First-principles data

When Sc diffusion via vacancies in niobium diboride (P6/mmm) (substitutional on the Nb site, paired with V_Nb) is calculated with optB86b-vdW on r²SCAN geometries (remark: the same calculation in r2SCAN missed its lab check), the Ea for diffusion at constant cv is 6.12 eV.
We ran RPBE//r²SCAN+rVV10 on the reaction Ag(CO)* + CO(g) → Ag(CO)2* at a top Ag atom (originally bonded to 4 Cl) on AgCl(100) surface (A = 1.81 nm² per surface cell) (remark: not checked against measurements; a state may be metastable; the whole slab distorted, so it may not be the real surface) and found that its reaction energy of ligand uptake is -0.03 eV.
When amorphous indium-gallium oxide (1:5 In:Ga) (sample 6, generated by quenching, no defect introduced) is calculated with r²SCAN ΔSCF (remark: such values missed their lab check; a learned potential made the glass), the Δ(ΔBE) vs. crystalline In2O3 (mean O 1s BE minus mean In 3d BE) is 0.21 eV and the change in the average O 1s − Ga 2p binding energy difference relative to crystalline β-Ga2O3 is -0.14 eV.
We ran r²SCAN molecular dynamics on the recoil ejection of Cl from the surface of aluminum (111) (clean starting surface, added chlorine coverage 14.5 nm⁻²) (kick along the outward normal to the Cl atom, which has 1 Cl-Al bond to the surface and is outermost, 0.83 nm² cell at 0 K, one trajectory after a recoil of 4.307 eV, the departing fragment being the kicked atoms with any ligands that hung on them, less any that have broken away) and found that its elevation gain of the departing fragment at 10.69 fs is 0.50 Å, its elevation gain of the departing fragment at 23.99 fs is 1.03 Å, its elevation gain of the departing fragment at 41.52 fs is 1.51 Å, its elevation gain of the departing fragment at 165.02 fs is 2.00 Å, its elevation gain of the departing fragment at 212.95 fs is 2.56 Å and its elevation gain of the departing fragment at 229.14 fs is 3.01 Å.
We ran HSE on Hf-site Ta adjacent to O-site F (Ta_Hf–F_O) in HZO (Pc) (polar orthorhombic phase, Hf and Zr in alternate (001) planes, charge -1, spin 1/2, on the O site with 2 Hf and 2 Zr at a mean 2.19 Å, about C1 symmetry, nucleus: O with 1 Hf at 2.09 Å, 1 Ta at 2.09 Å and 1 Zr at 2.13 Å, 2.09 Å from the atom with the most spin) (remark: this charge is never the stable one) and found that its oxygen-17 hyperfine interaction tensor eigenvalue closest to zero is -3.11 MHz, its ¹⁷O HFC principal value Aii (second largest in magnitude) is -3.54 MHz, its ¹⁷O principal hyperfine coupling constant (largest in magnitude) is -21.1 MHz and its core contribution to the ¹⁷O Fermi contact term is 3.00 MHz.
We ran DD-PBE0 on HSE06 geometries on Cl on O's site next to Hf on Zr's site in monoclinic ZrO2 (P21/c) (charge 0, spin 1/2, on the O site with 3 Zr at a mean 2.09 Å, about C1 symmetry, nucleus: Zr with 7 O at 2.06 to 2.29 Å, 3.12 Å from the atom with the most spin) (remark: not checked against measurements) and found that its ⁹¹Zr quadrupole coupling constant CQ is -8.33 MHz.
When CHCHCC* → C2H2* + C2* on the Si/Ti-terminated C54-TiSi2(131) surface, indexed with a < b < c is calculated with harmonic transition-state theory on optB88-vdW//rev-vdW-DF2 (remark: the same calculation in rev-vdW-DF2 missed its lab check on barriers), the log₁₀ of the forward rate constant kf (s⁻¹) at 200 °C is -4.9, the log₁₀ of the forward rate constant kf (s⁻¹) at 300 °C is -1.6, the log₁₀ of the forward rate constant kf (s⁻¹) at 400 °C is 0.7 and the log10 kb (s⁻¹ per site, unit coverages) at 300 °C is -1.4.
We ran PW6B95-D3(BJ)//ωB97X-D3(BJ) on the gas-phase ligand exchange Pt(CH3)2(cod) + SiH3N(CH3)2 → Pt(N(CH3)2)(CH3)(cod) + SiH3CH3 (cod: 1,5-cyclooctadiene) (remark: not checked against measurements) and found that its H(products) − H(reactants) at 298 K is 45.1 kJ/mol.
When a Cl atom (in Cl2HSi; bonded to Si, and to Al of the surface) of reacted SiHCl3 (split into Cl2HSi (on Al and N) and Cl (on Al)) on clean (10-10)-oriented AlN surface (adsorbate coverage of 1.08 per nm²) is calculated with r²SCAN on r²SCAN+rVV10 geometries (remark: other products may be lower), the Cl Bader charge (ground state) is -0.81 e, the final-state partial charge on Cl from Bader analysis, including the charge of the core hole is -0.06 e and the gain in QTAIM electron population of the adsorbate due to the core hole (exaggerates the charge transfer) is 0.18.
When a surface Ti atom (bonded to 5 N, and to Cl of the adsorbate; 0.1 Å below the adsorbate-free surface's top heavy atom; one of 2 alike) beside intact adsorbed AlMeCl2 on bare TiN(100) (coverage 0.86 per nm²) is calculated with PBEsol ΔSCF on r²SCAN+rVV10 geometries (remark: its lab check passed, but had no case like this), the Ti 2p3/2 CLS relative to the substrate component is 0.05 eV.
When decohesion at a (001) layer of tin atoms substituting for silicon in molybdenum disilicide (I4/mmm) (C11b structure with 2.44 Sn atoms per nm² (equivalently 1 per 4 2D primitive cells), neutral cell, separation between planes 1.33 Å apart, both cleavage faces terminated by Si) is calculated with PBEsol on rescaled r²SCAN geometries (remark: not checked against measurements), the change in rigid work of separation per Sn atom relative to the pure crystal is -1.55 eV, the maximum traction under rigid separation (estimated at the r2SCAN peak-traction opening) is 31.6 GPa and the relative change in peak traction compared with the pure crystal, estimated at the r2SCAN peak opening is -11.8 %.
We ran LAK on r²SCAN geometries on a Zn atom (bonded to 6 O at 2.00 to 2.36 Å) in amorphous In-Zn oxide (In:Zn = 1:2) (defect-free, quenched sample 3) (remark: such values missed their lab check; a learned potential made the glass; the sign means little, as η is near 1) and found that its zinc-67 quadrupolar coupling C_Q is 10.5 MHz.
We ran RPBE on O vacancy close to the Si(001)/HfO2 interface (1.0 Å into the amorphous HfO2 from interface 2, the lower (001) face of Si against HfO2, total charge 0, reaction: the O vacancy + H2 → 2 H on its cations) (remark: one path at one site in one model; the H2 is bound to the site; may include a change elsewhere in the stack; not checked against measurements) and found that its EIS relative to neutral site + H2(g) is 1.02 eV, its transition-state energy relative to the isolated neutral site and gas-phase H2 is 1.10 eV and its final-state energy relative to the isolated neutral site and gas-phase H2 is 0.03 eV.
We ran r²SCAN+rVV10 on a surface O atom (bonded to 2 Ga, and to Mg of the adsorbate; 1.8 Å below the adsorbate-free surface's top heavy atom) beside the adsorbed product of the step O-H* + MgCp2 → O-Mg(C5H5)* + CpH on hydroxylated (010) surface of β-Ga2O3 with OH densities of 5.8 nm⁻² (terminal) and 5.8 nm⁻² (bridging) (adsorbate coverage of 0.73 per nm²) (remark: the product may have lower forms) and found that its shortest O–Ga bond is 1.80 Å, its largest bonded O–Ga distance is 1.88 Å and its bond length between surface O and adsorbate Mg is 1.98 Å.
We ran HSE on C on O's site next to F on O's site in HfO2 (Pca21) (charge +2, spin 1/2, on the O site with 3 Hf at a mean 2.10 Å and the O site with 3 Hf at a mean 2.10 Å, about C1 symmetry, nucleus: F with 3 Hf at 2.15 to 2.43 Å, part of the defect, 2.76 Å from the atom with the most spin) (remark: the electron may be partly the host's own; in a test radical the isotropic part was over 25% off the all-electron value) and found that its isotropic ¹⁹F hyperfine coupling constant is 61.6 MHz and its anisotropic ¹⁹F hyperfine constant b (A∥ = a + 2b) is 18.2 MHz.
We ran RPBE//r²SCAN+rVV10 on the removal of one surface atom as NH3(g) on β-Si3N4(0001) with 6.0 NH2 and 6.0 NH per nm², after adsorbing 1.3 HF per nm² (1.50 nm² cell) (remark: not checked against measurements; an upper bound) and found that its lowest removal energy found among the sites, with any ligands supplied by the surface is 0.07 eV.
We ran RPBE//rev-vdW-DF2 on CH2CCHC adsorbed on the Rh (100) facet (remark: the same calculation in rev-vdW-DF2 missed its lab check) and found that its formation energy w.r.t. CH4(g) + H2(g) is 5.23 eV.
When the surface reaction Si2H6(ads) + Cl(ads) → SiH3SiH2(ads) + HCl(ads) on Ir(111) bearing 7.8 preadsorbed Cl per nm² (lateral cell area: 1.03 nm²) is calculated with harmonic transition-state theory on r²SCAN+rVV10//rev-vdW-DF2 (remark: the same calculation in rev-vdW-DF2 missed its lab check on clean surfaces' barriers; a bond is so stretched that an adsorbate may be little more than its pieces; the layer rearranges into a higher form than its reference, and a lower one may exist; the search may have missed a lower arrangement of the layer; no saddle was found on the path; may be too fast, as any rise to the separated fragments isn't counted), the log10 kb (s⁻¹ per site, unit coverages) at 300 °C is 0.4.
When P at the coincidence interface between Ru(0001) and bilayer graphene (minimum-energy site, area per solute 0.82 nm², surface cells matched 13:16, θ = 13.9°, ε_graphene = -1% and -1%) is calculated with r²SCAN+rVV10 (remark: an idealized interface, with no sites tried inside the graphene), the distance from the P solute to the nearest Ru atom is 2.41 Å, the distance from the P solute to the nearest C atom is 3.24 Å, the atoms-in-molecules (AIM) charge of the P solute atom is -0.34 e, the Hirshfeld magnetic moment on the P solute atom is 0.00 μ_B and the V_Voronoi of the P solute is 14.5 Å^3.
When surface decomposition of SiHF3* to SiHF2* + F* on the Si termination of Mo5Si3(110) is calculated with harmonic transition-state theory on r²SCAN+rVV10//rev-vdW-DF2 (remark: the same calculation in rev-vdW-DF2 missed its lab check on barriers), the log₁₀ of the forward rate constant kf (s⁻¹) at 200 °C is 1.8, the log₁₀ of the forward rate constant kf (s⁻¹) at 300 °C is 3.5, the log₁₀ of the forward rate constant kf (s⁻¹) at 400 °C is 4.6, the log10 kb (s⁻¹ per site, unit coverages) at 300 °C is -2.9 and the log10 of the reaction probability per incident gas molecule at 300 °C is -9.5.
We ran DD-r²SCAN on Al-site Si adjacent to O-site N (Si_Al–N_O) in alpha-aluminum oxide (R-3c) (global-minimum configuration found for each charge state) (remark: not checked against measurements) and found that its defect relaxation volume in charge state +1 at EF = E_VBM is -0.3 Å^3 and its Ω_rel for q = +1 with EF at the conduction-band minimum is 7.7 Å^3.
We ran r²SCAN+rVV10 on ZrO2 + 6.25 at.% Ga (cation basis), orthorhombic Pbca, antipolar, with 1.56% of O sites empty to balance the dopant charge (film constrained in plane to the (111) net of the polar phase, biaxially strained by 0%, own lowest-energy orientation, alloy modeled by one Zr30Ga2O63 SQS) (remark: not checked against measurements) and found that its shortest lattice parameter of the pseudocubic cell is 5.020 Å, its middle pseudocubic lattice parameter is 5.085 Å and its longest cell edge in the pseudocubic setting is 5.244 Å.
We ran PBEsol on r²SCAN geometries on Ta-site Re (Re_Ta) in N6Ta5 (P6_3/mcm) (most stable of the symmetry-inequivalent sites) (remark: not checked against measurements) and found that its solution energy of Re relative to bulk Re and bulk Ta is 2.98 eV.
When cubic zinc-blende AlN with 16.7% of the cations substituted by Ga and 16.7% by Gd (fully relaxed Al32Ga8Gd8N48 supercell, one special quasi-random structure) is calculated with HSE06 on r²SCAN+rVV10 geometries (remark: not checked against measurements; 4f levels left out), the E_VBM − E_VBM(wurtzite), aligned at the anions is -0.12 eV and the CBM relative to wurtzite CBM (aligned at the anions) is -0.13 eV.
When an O atom (bonded to 2 Ga and 1 Zn; 3.83 Å from the defect) at an O vacancy holding one H (charge -1; as H on metal; the missing O was bonded to 2 In, 1 Ga and 1 Zn; nearest metals In at 1.8 Å, Zn at 1.9 Å, Ga at 2.3 Å, In at 2.6 Å and Zn at 3.0 Å) in InGaZnO4 with an amorphous structure is calculated with LAK on r²SCAN geometries (remark: such values missed their lab check; a learned potential made the glass; it may ionize in a larger cell; metals trap two of the electrons, and in HSE06 such forms are almost never as stable as charge +1), the C_Q (e²qQ/h) of ¹⁷O is 5.38 MHz.
When the recoil ejection of Cl from the surface of initially bare Ge(100), with buckled dimers (p(2×2)), then modified (added HCl: 4.7 per nm²) (kick along the outward normal to the Cl atom, which has 1 Cl-Ge bond to the surface and is outermost, 1.28 nm² cell at 0 K, one trajectory after a recoil of 4.224 eV) is calculated with r²SCAN molecular dynamics, the peak pull-back force F_max(Cl) is 2.32 eV/Å, the outward normal displacement of Cl at peak force is 0.59 Å, the angle between the flight direction and the surface normal as the Cl comes clear is 14 degrees, the lateral kinetic energy of the Cl atom as it clears the surface is 0.03 eV, the E_kin of the slab at the instant the ejected Cl clears the surface is 0.23 eV and the largest slab-atom displacement at the moment the ejected Cl comes clear is 0.85 Å.
When a shorted metal/Al0.67Sc0.33N/metal structure ((0001)-oriented wurtzite film, Ru(0001) electrodes) (8 cation planes thick, ordered alloy with zigzag chains of the rarer cation, hcp Ru strained to fit the film, abrupt single-domain model, with 1/3 N added for each outermost cation at its top interface, polarized toward the top interface) is calculated with PBEsol with a finer k-mesh on r²SCAN+rVV10 geometries (remark: not checked against measurements; includes any change in the interface's reconstruction), the nitrogen addition energy measured from the stoichiometric interface, with an uncorrected N2 reference at 0 K is -1.14 eV per N added.
When the reaction Co(tmeda)Cl* + Al(CH3)3Cl* → Co(tmeda)(CH3)Cl* + Al(CH3)2Cl* on Co(0001) (tmeda: tetramethylethylenediamine) is calculated with RPBE//rev-vdW-DF2 (remark: a pose with a barely broken bond is lower; a bond is so stretched that an adsorbate may be little more than its pieces; the barrier may be far too high, as the path may not begin at the reactant's lowest pose; the path's real top is probably higher; only an estimate, as no saddle converged; a reactant or product has no intact minimum), the ΔE‡ from the separately adsorbed reactants is 1.28 eV.
We ran optB86b-vdW on a bilayer of GaSe-type GaInTe2 (Te-In-Ga-Te from the bottom) on GaSe-type GaInTe2 (Te-Ga-In-Te from the bottom) sliding from AbbA BccB to AbbA CaaC stacking (stacking sequence read from the bottom up, capital letters denote anions) (remark: not checked against measurements; sensitive to the choice of valence shells) and found that its shear domain-wall energy per unit length in the FK model is 0.666 eV/nm, its tensile domain wall energy γDW from the Frenkel-Kontorova model is 1.080 eV/nm and its domain wall (DW) width (tensile type, Frenkel-Kontorova estimate) is 5.70 nm.
When the reaction H2(g) + Cl* → H* + HCl(g) (exchange with a surface group; the molecule's H atom bonds to the surface group's Cl atom, and the rest of the molecule stays on the surface) at a surface Al atom on otherwise clean AlAs(110) (a neighbouring As bears H, 1.36 nm² cell) is calculated with RPBE//r²SCAN+rVV10 (remark: not checked against measurements), the precursor-state adsorption energy before reaction (negative = bound) is 0.05 eV and the energy of reaction between isolated reactants and isolated products is 1.31 eV.
We ran HSE on Sc-site Sr (Sr_Sc) in Al7N8Sc (Cm) (ordered alloy) (remark: not checked against measurements) and found that its PL band width W(300 K) for electron capture by the 0 state is 0.61 eV.
We ran HSE06 ΔSCF on r²SCAN+rVV10 geometries on a C atom (in C2H8N, which has no bond to the surface; bonded to 3 H and N; one of 2 alike) of reacted HNMe2 (turned into C2H8N (with H from the slab, with no bond to the surface)) on α-quartz SiO2(10-10) with 7.6 vicinal silanols per nm² (adsorbate coverage of 0.76 per nm²) (remark: not checked against measurements; other products may be lower) and found that its C 1s core-level shift (CLS) vs. C bonded to 3 H and N in gas-phase HNMe2 is 1.23 eV.